Simulation summary

Task: estimate the r2SCAN on r2SCAN+rVV10 geometries result for V-doped 2H-WS2 (P63/mmc, 12.5% of W sites substituted, 2.3×10²¹ cm⁻³) (layered crystal in bulk form, neutral dopant superlattice, r2SCAN+rVV10 cell parameters of the undoped host, SOC excluded) (remark: not checked against measurements).
Answer: mean energy of the second-lowest majority-spin V d level in the valence band (above the valence band edge) -0.580 eV, bottom of the second-lowest majority-spin V d level in the valence band (above the valence band edge) -0.740 eV, top of the second-lowest majority-spin V d level in the valence band (above the valence band edge) -0.030 eV, filling of the second-lowest majority-spin V d level in the valence band 53 % and share on V of the second-lowest majority-spin V d level in the valence band 31 %